crystal & system & theory & remark & result \\
\hline
polar orthorhombic (Pca2_1) HfO$_2$, Mo on 12.5% of cation sites, compensating cation vacancies on 6.25% of cation sites & stress-free, Hf$_{26}$Mo$_4$O$_{64}$ SQS supercell, one configuration & r2SCAN+rVV10 & - & average effective coordination number of Mo 4.7; mean bond length around Mo 1.871 Å; average effective coordination number of Hf 6.5; mean bond length around Hf 2.117 Å; average effective coordination number of O 2.9; mean bond length around O 2.068 Å \\
a free-standing (101) film of 8 cation layers cut from polar orthorhombic (Pca21) Hf0.5Zr0.5O2 & polar axis c, Hf and Zr in alternate planes, with 2 × (OH⁻ added on the positive face and H⁺ added on the negative face) per 37 Å² cell & r2SCAN+rVV10 & not checked against measurements; it may have no barrier to the lower form; only metastable & average cation Bader charge in cation layer 1 (counted from the positive polar surface) 2.62 e; average cation Bader charge in cation layer 2 (counted from the positive polar surface) 2.66 e; average cation Bader charge in cation layer 3 (counted from the positive polar surface) 2.67 e; average cation Bader charge in cation layer 4 (counted from the positive polar surface) 2.67 e; average cation Bader charge in cation layer 5 (counted from the positive polar surface) 2.67 e; average cation Bader charge in cation layer 6 (counted from the positive polar surface) 2.66 e \\
tetragonal (P4mm) KNbO$_3$(001) sandwiched between SrO-terminated SrVO$_3$(001) electrodes under short-circuit conditions & 17 cation layers, NbO$_2$-terminated, cubic perovskite SrVO$_3$ strained to match the film, abrupt interfaces, single domain & PBEsol with a finer k-mesh on r2SCAN+rVV10 geometries & the same calculation in r2SCAN+rVV10 missed its lab check; sensitive to the k-mesh; carriers spilled into the film in r2SCAN+rVV10, so barriers and fields reflect a pinned band edge, not the interface; includes any change in the interface's bonding & ΔΦ$_B$ for electrons (P away from electrode − P toward electrode) 0.22 eV \\
amorphous In-Ga-Zn oxide (In:Ga:Zn = 2:1:1) & Ga atom (bonded to 4 O; 3.74 Å from the defect) at an O vacancy (charge 0; the missing O was bonded to 2 In and 2 Zn; nearest metals Zn at 1.6 Å, Zn at 1.9 Å, In at 2.1 Å, In at 2.5 Å and Ga at 3.4 Å) & r2SCAN & not checked against measurements; a learned potential made the glass; with the core hole its sign may differ & initial-state Ga 1s binding energy relative to the average for gallium in the defect-free film 0.16 eV; Ga 1s binding energy shift without final-state effects, relative to the same atom in the absence of the defect 0.05 eV \\